Calculated properties

rubidium thorium plutonium sulfide (Rb3ThPu2S6) in C2/m by HSE -> theoretical band gap 0.35 eV